{"compound": "ZnTeO3", "space_group": "Pbca", "system": "gap: G0W0, wavelength: 248, period: 100, width: 30, height: 150", "method": "r2SCAN with the gap of G0W0@r2SCAN, with independent particles", "n (film, λ = 248 nm)": 2.30, "Im(ñ) of the film at 248 nm": 0.00}